[PET-OMAD-S (machine-learned potential)] Sr2Cu3O5 (Cmmm), In substituting for Sr, 1 in 8: ΔE_sub = 3.46 eV
[GGA-PBEsol] Ba3InO9Ti2 (No. 164), neutral B interstitial defect, 30-atom cell: mean density of states in a window of roughly ±0.4 eV centred on E_F = 0.120 states/eV per atom, electron spin polarization in an energy window around E_F = 14.78 %, net μ_spin per cell = 0.996 Bohr magnetons, maximum site-projected spin moment = 0.397 Bohr magnetons
[PET-OMat-S (machine-learned potential)] copper zinc tin sulfide (No. 82), substitutional Pb on the Zn site, 1 in 4: ΔE_sub = 1.62 eV
[HSE] C2SSbZr4(11-20) slab (No. 187), 6.8 Å film: computed energy band gap = 0.00 eV
[HSE] AlAs6B3Ga2 (No. 1), substitutional Te on the As site (site 5 of 6), 1 in 24 (remark: doubtful: it includes the strain energy of another functional's geometry): ΔE_sub = 1.75 eV
[HSE] ordered Cd0.625Zn0.375Se (No. 156), neutral Zn self-interstitial, 48-atom cell, from the pure elements: formation energy E_f = 2.04 eV
[LAK] Bi2Sb2S3Te3, sheet: electron affinity (EA) = 4.34 eV
[WC] AgC3Ti4 (No. 194): mean density of states in a window of roughly ±0.4 eV centred on E_F = 0.475 states/eV per atom